Crystal; Space group; System; Theory; Remark; Result
the gas-phase reaction Ru(acac)2(CO) + cyclo[NHSiH2NHSiH2] → RuH(cyclo[NSiH2NHSiH2])(acac)2(CO); -; "second reactant: a molecular model of a silazane ring of two Si; surface modeled: silicon nitride; acac: acetylacetonate"; PW6B95-D3(BJ)//ωB97X-D3(BJ); "not checked against measurements; the pair has a much lower bound form, so the molecule may stay on the site instead; the product's new H bridges the metal and a ligand's carbon; a structure keeps a stray imaginary mode; a species has a lower, rearranged form; the path may end in a higher isomer of the product"; ΔrH(298 K) 91.0 kJ/mol
Ta at the Cu(001)/TiN(001) coincidence interface; -; substituting for Cu 1.3 Å from the interface plane, one solute atom per 0.83 nm², matched at 13:9 surface cells, rotated by 33.7°, TiN strained by 1.5% and 1.5%; r2SCAN; "not checked against measurements; an idealized interface, with no sites tried inside the TiN"; E_seg vs. substitutional solute in bulk Cu (E_seg < 0: segregation favored) -1.19 eV
the aqueous cleavage of the Sn-N bond of SnF3-NHSn(OH)3 (a cluster model of the oxidised surface of a nitride of Sn) by water; -; 3 further explicit waters, in pure water, hydrolysis; ωB97M-V/SMD//B3LYP-D4; "this method missed its lab check; includes the metal's uptake of water; the metal may hold too few waters; forms with a further bridge, which can be much lower, were left out"; "electronic energy change on forming the reactant complex from the isolated reactants -252.7 kJ/mol; electronic barrier to Sn–N bond scission measured from the separated reactants -170.2 kJ/mol; E_elec(PC) rel. to isolated reactants -255.0 kJ/mol"
β-Si3N4(0001) with NH2 and NH coverages of 6.0 and 6.0 nm⁻²; -; "etch step (*N)2(*NH)Sn(NH2) + HF(g) + H2O(g) → (*N)2(*NH)SnF + H2O(g) + NH3(g) (HF replacing NH2, with H2O as the proton's relay; Sn in place of the reacting Si atom), 1.50 nm² cell"; r²SCAN+rVV10; "not checked against measurements; a proton is already shared or passed in the adsorbed state"; energy change on co-adsorbing the two unreacted molecules (negative means bound) -1.54 eV
polar orthorhombic Hf0.5Zr0.5O2(001) thin film (space group Pca2_1) with silicon-terminated CoSi2(001) top and bottom electrodes shorted together; -; 8 cation planes thick, ordered alloy, fluorite-type CoSi2 strained to fit the film, abrupt single-domain model, polarization counted from cubic fluorite, with 1/2 O removed and 1/2 N added for each outermost cation at its top interface, polarized toward the top interface, at the interface that the polarization points toward; r²SCAN+rVV10; "not checked against measurements; the electrode is strained by up to 5.1%"; "number of contacts from film Zr to electrode Si, normalized by interface area 15.1 per nm²; shortest Zr(film)–Si(electrode) distance 2.87 Å; mean contact distance d(Zr_film–Si_electrode) 2.96 Å; number of contacts from film Hf to electrode Si, normalized by interface area 15.1 per nm²; shortest Hf(film)–Si(electrode) distance 2.91 Å; mean contact distance d(Hf_film–Si_electrode) 3.00 Å"
amorphous In-Zn oxide (In:Zn = 1:5); -; 12 In atoms, defect-free, quenched sample 4; r2SCAN; "not checked against measurements; a learned potential made the glass"; initial-state In 1s core-level shift (CLS) from the mean binding energy of all In sites, averaged over the 10 with 5 O nearest neighbours 0.05 eV
Ge; -; indium-vacancy complex (In_Ge–Va_Ge), at the measured lattice, charge -2, spin 1/2, about C2h symmetry, nucleus: Ge with 4 Ge at 2.44 to 2.45 Å, 4.13 Å from the atom with the most spin, mean of 4 alike, the lower in isotropic coupling's size of 2 such; HSE06; "probably depends on the cell's size; sensitive to the k-mesh; the isotropic part lacks core polarization"; "smallest-magnitude principal value of the ⁷³Ge hyperfine tensor -1.54 MHz; ⁷³Ge principal hyperfine coupling constant of intermediate magnitude -1.62 MHz; principal ⁷³Ge HFCC of greatest magnitude -5.58 MHz"
α-cristobalite SiO2(101) with 4.9 single silanols per nm²; -; "etch step (*O)ZrF3 + HCl(g) → *OH + ZrClF3(g) (HCl breaking the last Zr-O back bond; once the site has reacted with 2 HF; Zr in place of the reacting Si atom; the site also has a dative bond to *OH), 1.63 nm² cell"; rev-vdW-DF2//r²SCAN+rVV10; r2SCAN+rVV10 missed its lab check on barriers; "E(TS) − E(adsorbed reactants) 0.47 eV; relative TS energy (separated reactants = 0) 0.16 eV; reverse activation energy relative to the adsorbed products 0.44 eV; overall reaction barrier, taken as the greatest climb from any state to a later one on the energy profile including desorption 1.21 eV"
gas-phase dissociative electron attachment e⁻ + NiH(iPr-amd) → NiH⁻ + iPr-amd; -; iPr-amd: N,N'-diisopropylacetamidinato; B2GP-PLYP-D3(BJ)//ωB97X-D3(BJ); "not checked against measurements; a ground state's spin is unsure"; thermodynamic energy threshold E_thr at 0 K 3.18 eV
In-Ga-O in the amorphous phase (In:Ga at. ratio 1:5); -; "Ga atom (neighbours O at 1.86, 1.89 and 1.93 Å; H at 1.53 Å; nearest metal Ga at 3.12 Å; 1.53 Å from the defect) at interstitial H (charge -1; as H on metal; nearest metals Ga at 1.5 Å, Ga at 2.7 Å, Ga at 2.8 Å, Ga at 2.9 Å and Ga at 3.1 Å)"; LAK on r²SCAN geometries; "such values missed their lab check; a learned potential made the glass; usually not the lowest form at this charge"; "C_Q(⁷¹Ga) -29.1 MHz; electric-field-gradient (EFG) asymmetry η 0.33"
chlorinated rutile TiO2(110), with 2.6 terminal Cl and 2.6 bridging Cl per nm²; -; "surface Cl atom (bonded to Cl and Ti; 0.2 Å above the adsorbate-free surface's top heavy atom) beside reacted F2 (split into 2 × F (on Ti)), coverage 0.87 per nm²"; r²SCAN+rVV10; other products may be lower; "length of the Cl–Cl bond 2.11 Å; Cl–Ti bond length 2.93 Å"
GaN; -; iron-magnesium pair (Fe_Ga–Mg_Ga), charge 0, spin 2, about Cs symmetry, nucleus: Fe with 4 N at 1.85 to 1.93 Å, part of the defect and with the most spin; PBEsol on HSE06 geometries; "transition-metal guests' couplings missed their lab check; the orbital term is left out, and may be large"; "⁵⁷Fe isotropic HFC constant -11.3 MHz; iron-57 axial hyperfine constant (A∥ − A_iso)/2 -1.68 MHz"
amorphous phase of In-Ga-Zn-O with 2:1:2 cation stoichiometry; -; "O atom (of a hydroxyl; neighbours In at 2.07 Å (which has 6 O), In at 2.17 Å (5 O); H at 0.979 Å; 0.98 Å from the defect) at interstitial H (charge +1; as a hydroxyl; nearest metals In at 2.5 Å, In at 2.5 Å, In at 2.7 Å, Zn at 3.0 Å and In at 3.3 Å)"; r²SCAN with half a core hole; "such values missed their lab check; a learned potential made the glass"; "defect-induced shift of the same atom's O K-edge onset 1.97 eV; O K-edge XAS centroid shift vs. the same atom in the defect-free structure 1.46 eV"
the aqueous cleavage of the Y-O bond of YCl2(H2O)-OY(OH)2(H2O) (a cluster model of Y2O3) by HF with H3O⁺; -; 3 further explicit waters, etchant at 1 mol/L, its parts already together, a path on which the metal first binds the new group; LC-ωPBE-D3(BJ)/SMD//B3LYP-D4; "this method missed its lab check; the change with temperature is unreliable; the metal has fewer neighbors than in many solids, so may react far more easily than its film; the metal may hold too few waters; ωB97M-V's barriers on metals are below measured ones; forms with a further bridge, which can be much lower, were left out"; log10 of the Eyring rate constant per bond (s⁻¹) at 80 °C and 1 M preassociated etchant 7.8
wet-etch step in which aqueous HF2⁻ with NH4⁺ cleaves the Ge-Ge bond of Ge(GeH3)2(OH)-GeH3 (cluster model of Ge); -; 3 further explicit waters, etchant at 1 mol/L, its parts already together, direct path with no adduct; ωB97M-V/SMD//B3LYP-D4; "this method missed its lab check; the change with temperature is unreliable; ωB97M-V's barriers for Ge and SiGe are far above those from measured etch rates"; "activation free energy at 80 °C (largest rise from the reactants or any earlier minimum) 138.9 kJ/mol; log10 of the Eyring rate constant per bond (s⁻¹) at 80 °C and 1 M preassociated etchant -7.7"
AlN; -; magnesium-titanium pair (Mg_Al–Ti_Al), charge +1, spin 1/2, about Cs symmetry, nucleus: Ti with 4 N at 1.88 to 1.93 Å, part of the defect, 4.99 Å from the atom with the most spin; DD-PBE0 on HSE06 geometries; not checked against measurements; e²qQ/h of ⁴⁷Ti 11.7 MHz
non-crystalline SiOCN with 11 atom % H (represented by Si40O40N18C10H14); -; reaction Si-N + H2S → Si-SH + H-N of one molecule with one Si-N bond, at one 1.75 Å bond picked for a low product, with the attacked Si bonded to 2 O and 2 N, and the leaving N to 3 Si at angles of 125° and 126° to the bond; transition-state theory on r²SCAN+rVV10; "not checked against measurements; the glass is a bond-switching model; no tunnelling or back reaction"; "lg A at 25 °C (prefactor A in s⁻¹, incl. ZPVE contribution) 10.6; log₁₀ k (k in s⁻¹, from the reactant complex, 400 °C) -1.2; log₁₀ k_eff (effective rate per bond in s⁻¹, equilibrium with 1 bar gas, 400 °C) -3.9; lg A at 400 °C (prefactor A in s⁻¹, incl. ZPVE contribution) 10.7; log₁₀ k (k in s⁻¹, from the reactant complex, 900 °C) 3.9; log₁₀ k_eff (effective rate per bond in s⁻¹, equilibrium with 1 bar gas, 900 °C) -0.1"
SiClF(a) → SiF(a) + Cl(a) on CoSi2(110)-Co/Si; -; -; rev-vdW-DF2; this method missed its lab check; forward barrier Ea,fwd, referenced to the adsorbed reactant 0.35 eV
monoclinic ZrO2; P2_1/c; lanthanum-vacancy pair (La_Zr–Va_O), in its lowest form at each charge; DD-r²SCAN; "the supercell may bias an open shell's anisotropy; not checked against measurements"; "biaxial strain coefficient of the formation energy, (001) plane, tensile strain positive, charge state q = 0 -136 meV/%; dE_f/dε (uniaxial stress ∥ [100], tensile ε > 0, q = 0) -37 meV/%"
Ga-Zn-O in the amorphous phase (Ga:Zn at. ratio 2:1); -; "Ga atom (bonded to 4 O; 3.35 Å from the defect) at interstitial H (charge +1; as a hydroxyl; nearest metals Ga at 2.5 Å, Ga at 2.6 Å, Ga at 2.7 Å, Zn at 2.9 Å and Ga at 2.9 Å)"; HSE06 on r²SCAN geometries; "such values missed their lab check; a learned potential made the glass; includes a lasting rearrangement of the glass"; C_Q(⁷¹Ga) 19.4 MHz
ZnO; -; copper-zinc pair (Cu_Zn–Zn_i), in its lowest form at each charge; DD-r²SCAN; not checked against measurements; "relaxation volume for q = +1, EF at the VBM 15.4 Å^3; relaxation volume at charge +1, Fermi level at the bottom of the conduction band 17.9 Å^3; gradient of formation energy against tensile biaxial strain, (001) plane, charge +1, p-type limit (EF at VBM) -131 meV/%; strain derivative of the defect formation energy for uniaxial stress along [100] (tensile strain positive), charge state +1, EF at the VBM, minimum over defect orientations -41 meV/%; max. dE_f/dε over orientations (uniaxial stress ∥ [100], tensile ε > 0, q = +1, EF = E_VBM) -25 meV/%"
diffusion of the interstitial C along the Σ5 (210)[001] symmetric tilt grain boundary in fluorite NiSi2; -; -; r2SCAN; not checked against measurements; segregation energy of the defect from the NiSi2 lattice interior (negative = trapped at the boundary) -2.89 eV
O interstitial near the Al2SiO5/GaN(0001) interface; -; 4.6 Å into the amorphous Al2SiO5 from interface 2, the N face, (000-1), of GaN against Al2SiO5, bonded to 2 Al + 1 O at charge 0, bonded to 2 Al at charge -2; HISS; "one site in one model; includes a wider rearrangement of the stack; the defect moves or rebonds away from this site; its depth differs with its charge; the same calculation in HSE06 missed its lab check"; 0/-2 trap level above the GaN valence band edge 1.63 eV
In-Zn-O in the amorphous phase (In:Zn at. ratio 2:1); -; "O atom (neighbours In at 2.08 Å (which has 6 O), In at 2.10 Å (5 O), In at 2.23 Å (3 O); 2.43 Å from the defect) at an O vacancy with one H 3.1 Å away (charge -1; as H on metal; the missing O was bonded to 3 In; the metals nearest to the vacant site are In at 1.5 Å, In at 2.1 Å, In at 2.4 Å, Zn at 2.4 Å and In at 3.6 Å)"; HSE06 on r²SCAN geometries; "such values missed their lab check; a learned potential made the glass; it may ionize in a larger cell; metals trap two of the electrons, and in HSE06 such forms are almost never as stable as charge +1; includes a lasting rearrangement of the glass"; "¹⁷O quadrupolar coupling constant C_Q 5.57 MHz; electric-field-gradient (EFG) asymmetry η 0.28"